Computed values

## gallium(III) arsenide, Ga antisite on the As site next to N replacing As, lowest-energy configuration for each charge state
DFT-HSE06 results
remark: the spin is unsure
hydrostatic strain-induced shift in formation energy for charge state q = 0 at ΔV/V = -1.5%: -172 meV
hydrostatic strain-induced shift in formation energy for charge state q = 0 at ΔV/V = +1.5%: 162 meV
ΔEf at -2% biaxial strain in the (001) plane, lowest-energy defect orientation, q = 0: -345 meV
ΔEf at +2% biaxial strain in the (001) plane, lowest-energy defect orientation, q = 0: 195 meV
change in defect formation energy at -1% strain under uniaxial stress along [110] for charge state 0, most favorable orientation: -83 meV
change in defect formation energy at +1% strain under uniaxial stress along [110] for charge state 0, most favorable orientation: 29 meV

## aluminum nitride, O replacing N next to Zr replacing Al, lowest-energy configuration for each charge state
DFT-HSE06 results
remark: not checked against measurements
shift of the defect formation energy on -1.5% hydrostatic volume change, q = +1, Fermi level pinned at the valence band maximum: 162 meV
shift of the defect formation energy on +1.5% hydrostatic volume change, q = +1, Fermi level pinned at the valence band maximum: -157 meV
E_form(ε_biax = -2%) − E_form(ε_biax = 0), (001) plane, q = +1, EF = EV: 337 meV
E_form(ε_biax = +2%) − E_form(ε_biax = 0), (001) plane, q = +1, EF = EV: -314 meV
change in defect formation energy at -1% strain under uniaxial stress along [100] for charge state +1, most favorable orientation, Fermi level at the VBM: 40 meV
change in defect formation energy at +1% strain under uniaxial stress along [100] for charge state +1, most favorable orientation, Fermi level at the VBM: -64 meV

## α-quartz germanium oxide [P3₁21, #152], Al replacing Ge next to Y replacing Ge, lowest-energy configuration for each charge state
DFT-HSE06 results
remark: not checked against measurements
hydrostatic strain-induced shift in formation energy for charge state q = 0 at ΔV/V = -1.5%: 54 meV
hydrostatic strain-induced shift in formation energy for charge state q = 0 at ΔV/V = +1.5%: -51 meV
E_form(ε_biax = -2%) − E_form(ε_biax = 0), (001) plane, q = 0: 241 meV
E_form(ε_biax = +2%) − E_form(ε_biax = 0), (001) plane, q = 0: -238 meV
change in defect formation energy at -1% strain under uniaxial stress along [100] for charge state 0, most favorable orientation: -18 meV
change in defect formation energy at +1% strain under uniaxial stress along [100] for charge state 0, most favorable orientation: -109 meV

## cubic carbon [Fd3̄m, #227], substitutional Be next to substitutional S, lowest-energy configuration for each charge state
DFT-HSE06 results
hydrostatic strain-induced shift in formation energy for charge state q = 0 at ΔV/V = -1.5%: 448 meV
hydrostatic strain-induced shift in formation energy for charge state q = 0 at ΔV/V = +1.5%: -441 meV
ΔEf at -2% biaxial strain in the (001) plane, lowest-energy defect orientation, q = 0: 1048 meV
ΔEf at +2% biaxial strain in the (001) plane, lowest-energy defect orientation, q = 0: -1036 meV
change in defect formation energy at -1% strain under uniaxial stress along [110] for charge state 0, most favorable orientation: 229 meV
change in defect formation energy at +1% strain under uniaxial stress along [110] for charge state 0, most favorable orientation: -287 meV

## α-quartz silicon dioxide, Al replacing Si next to interstitial K, lowest-energy configuration for each charge state
DFT-HSE06 results
remark: depends on the cell's size; not checked against measurements
hydrostatic strain-induced shift in formation energy for charge state q = 0 at ΔV/V = -1.5%: 136 meV
hydrostatic strain-induced shift in formation energy for charge state q = 0 at ΔV/V = +1.5%: -124 meV
E_form(ε_biax = -2%) − E_form(ε_biax = 0), (001) plane, q = 0: 403 meV
E_form(ε_biax = +2%) − E_form(ε_biax = 0), (001) plane, q = 0: -327 meV
change in defect formation energy at -1% strain under uniaxial stress along [100] for charge state 0, most favorable orientation: 68 meV
change in defect formation energy at +1% strain under uniaxial stress along [100] for charge state 0, most favorable orientation: -113 meV

## alpha-aluminium oxide, C replacing O next to Ge replacing Al, lowest-energy configuration for each charge state
DFT-HSE06 results
remark: the supercell may bias an open shell's anisotropy; not checked against measurements
hydrostatic strain-induced shift in formation energy for charge state q = 0 at ΔV/V = -1.5%: 170 meV
hydrostatic strain-induced shift in formation energy for charge state q = 0 at ΔV/V = +1.5%: -165 meV
E_form(ε_biax = -2%) − E_form(ε_biax = 0), (001) plane, q = 0: 393 meV
E_form(ε_biax = +2%) − E_form(ε_biax = 0), (001) plane, q = 0: -388 meV
change in defect formation energy at -1% strain under uniaxial stress along [100] for charge state 0, most favorable orientation: 53 meV
change in defect formation energy at +1% strain under uniaxial stress along [100] for charge state 0, most favorable orientation: -85 meV

## monoclinic hafnium dioxide, Al replacing Hf next to interstitial Cu, lowest-energy configuration for each charge state
DFT-HSE06 results
remark: not checked against measurements
shift of the defect formation energy on -1.5% hydrostatic volume change, q = +2, Fermi level pinned at the valence band maximum: 15 meV
shift of the defect formation energy on +1.5% hydrostatic volume change, q = +2, Fermi level pinned at the valence band maximum: -43 meV
E_form(ε_biax = -2%) − E_form(ε_biax = 0), (001) plane, q = +2, EF = EV: -203 meV
E_form(ε_biax = +2%) − E_form(ε_biax = 0), (001) plane, q = +2, EF = EV: -2 meV
ΔEf (q = +2, EF = E_VBM) at -1% strain under uniaxial stress along [100]: -15 meV
ΔEf (q = +2, EF = E_VBM) at +1% strain under uniaxial stress along [100]: 10 meV

## hexagonal lanthanum(III) oxide, F replacing O next to Zr replacing La, lowest-energy configuration for each charge state
DFT-HSE06 results
remark: the supercell may bias an open shell's anisotropy; not checked against measurements
shift of the defect formation energy on -1.5% hydrostatic volume change, q = +1, Fermi level pinned at the valence band maximum: -18 meV
shift of the defect formation energy on +1.5% hydrostatic volume change, q = +1, Fermi level pinned at the valence band maximum: 0 meV
E_form(ε_biax = -2%) − E_form(ε_biax = 0), (001) plane, q = +1, EF = EV: -51 meV
change in defect formation energy at -1% strain under uniaxial stress along [100] for charge state +1, most favorable orientation, Fermi level at the VBM: -5 meV
change in defect formation energy at +1% strain under uniaxial stress along [100] for charge state +1, most favorable orientation, Fermi level at the VBM: -24 meV